Cu2AlGaS4 [C2, monoclinic] by DFT-HSE06 (remark: doubtful: two programs disagree under PBEsol) → theoretical band gap 2.64 eV
MnPd5 [C2/m, monoclinic] by DFT-PBEsol (remark: not the ground state) → theoretical band gap 0.00 eV
CsRbIn2O2 [Cm, monoclinic], (010) face, 7.1 Å film by HSE03+SOC (remark: doubtful: the cells may differ in a second way, such as a distortion that only some of them made, so their differences needn't come from the stated change) → theoretical band gap 1.44 eV
Cd3SeTe2 [Cc, monoclinic] by DFT-HSE06 → theoretical band gap 1.40 eV